Formula; Symmetry; Theory; Result
CaAg11Al; C2/m; r2SCAN; "Ag 4d orbital occupancy per atom 9.9; DOS-weighted average of E − EF over occupied Ag 4d states -4.91 eV; Al 3p orbital occupancy per atom 2.8; DOS-weighted average of E − EF over occupied Al 3p states -3.19 eV"
B2BaIr2; Fddd, orthorhombic; r2SCAN; "Ba 5p orbital occupancy per atom 5.9; DOS-weighted average of E − EF over occupied Ba 5p states -13.15 eV; Ir 5d orbital occupancy per atom 7.9; DOS-weighted average of E − EF over occupied Ir 5d states -3.55 eV; B 2p orbital occupancy per atom 2.6; DOS-weighted average of E − EF over occupied B 2p states -4.02 eV"
Ir12Mg2P7; P-6, hexagonal; r2SCAN; "Ir 5d orbital occupancy per atom 8.0; DOS-weighted average of E − EF over occupied Ir 5d states -3.91 eV; P 3p orbital occupancy per atom 3.5; DOS-weighted average of E − EF over occupied P 3p states -6.58 eV"
InNb2Ta; Cmmm, orthorhombic; r2SCAN; "Ta 5d orbital occupancy per atom 3.9; DOS-weighted average of E − EF over occupied Ta 5d states -1.70 eV; Nb 4d orbital occupancy per atom 4.3; DOS-weighted average of E − EF over occupied Nb 4d states -1.74 eV; In 5s orbital occupancy per atom 1.0; DOS-weighted average of E − EF over occupied In 5s states -6.27 eV"
Ca2Ni5Si4; Fmmm, orthorhombic; r2SCAN; "Ni 3d orbital occupancy per atom 8.9; DOS-weighted average of E − EF over occupied Ni 3d states -2.44 eV; Si 3p orbital occupancy per atom 3.2; DOS-weighted average of E − EF over occupied Si 3p states -3.84 eV"
AgAu7Cu4; P-1, triclinic; r2SCAN; "Cu 3d orbital occupancy per atom 9.8; DOS-weighted average of E − EF over occupied Cu 3d states -2.40 eV; Ag 4d orbital occupancy per atom 9.9; DOS-weighted average of E − EF over occupied Ag 4d states -4.81 eV; Au 5d orbital occupancy per atom 9.8; DOS-weighted average of E − EF over occupied Au 5d states -4.60 eV"
C22H28Cd3N2O14P2; P-1, triclinic; r2SCAN+rVV10; "C 2p orbital occupancy per atom 2.8; centre of gravity of the occupied C 2p states with respect to the top of the valence band -4.60 eV; P 3p orbital occupancy per atom 1.3; centre of gravity of the occupied P 3p states with respect to the top of the valence band -4.82 eV; O 2p orbital occupancy per atom 4.9; centre of gravity of the occupied O 2p states with respect to the top of the valence band -2.64 eV"
La3Ni2Zn4; C2/m, monoclinic; r2SCAN; "La 5d orbital occupancy per atom 2.6; DOS-weighted average of E − EF over occupied La 5d states -2.05 eV; La 4f orbital occupancy per atom 0.2; DOS-weighted average of E − EF over occupied La 4f states -1.32 eV; Ni 3d orbital occupancy per atom 8.9; DOS-weighted average of E − EF over occupied Ni 3d states -1.68 eV"
CoCsH6Mg; P312, trigonal; r2SCAN; "Cs 5p orbital occupancy per atom 6.0; centre of gravity of the occupied Cs 5p states with respect to the top of the valence band -8.45 eV; Co 3d orbital occupancy per atom 8.0; centre of gravity of the occupied Co 3d states with respect to the top of the valence band -0.72 eV; H 1s orbital occupancy per atom 1.4; centre of gravity of the occupied H 1s states with respect to the top of the valence band -2.80 eV"
Cu3STe2; Cmcm, orthorhombic; r2SCAN; "Cu 3d orbital occupancy per atom 9.7; DOS-weighted average of E − EF over occupied Cu 3d states -2.48 eV; Te 5s orbital occupancy per atom 1.8; DOS-weighted average of E − EF over occupied Te 5s states -11.75 eV; Te 5p orbital occupancy per atom 4.4; DOS-weighted average of E − EF over occupied Te 5p states -3.38 eV"
AgCl6Cu2Ni; P-1, triclinic; r2SCAN+U; "Ag 4d orbital occupancy per atom 9.8; DOS-weighted average of E − EF over occupied Ag 4d states -2.21 eV; Cu 3d orbital occupancy per atom 9.6; DOS-weighted average of E − EF over occupied Cu 3d states -2.32 eV; Ni 3d orbital occupancy per atom 8.3; DOS-weighted average of E − EF over occupied Ni 3d states -4.02 eV"
Ba2Cu5Pt5; Pmmm, orthorhombic; r2SCAN; "Ba 5p orbital occupancy per atom 6.0; DOS-weighted average of E − EF over occupied Ba 5p states -13.02 eV; Pt 5d orbital occupancy per atom 9.2; DOS-weighted average of E − EF over occupied Pt 5d states -2.91 eV; Cu 3d orbital occupancy per atom 9.8; DOS-weighted average of E − EF over occupied Cu 3d states -2.58 eV"